Calculated properties

1. SnGe5S6 (P2/m): PET-OMat-S (machine-learned potential) V/N 20.9 Å³ per atom
2. Cr-Pt-Pd-Ni compound Cr<sub>4</sub>PtPdNi<sub>2</sub> (Cmmm, #65), at a pressure of 10 GPa: HSE06 hybrid DFT V/N 11.6 Å³ per atom